DFT results

Ca_Hf–V_O pair at the 180° domain wall lying in the (010) plane of the polar o-phase (Pca2₁) of Hf₀.₅Zr₀.₅O₂, with the tetragonal pattern reversed and the polar layers in register, which is locally Pbca, cations ordered in planes that alternate along c, charge 0, defect at (0, 0, 0) and (0.25, -0.25, 0.25) of the non-polar parent's cell, 3-fold O site, one defect per 53 Å² of wall by r2SCAN+rVV10 => shortest bond distance around Ca at the energetically preferred domain-wall site 2.16 Å, net Bader charge of Ca at its preferred position at the wall 1.57 e, shortest bond length of Ca in the energetically favoured domain 2.16 Å, q_Bader(Ca) in the preferred domain 1.57 e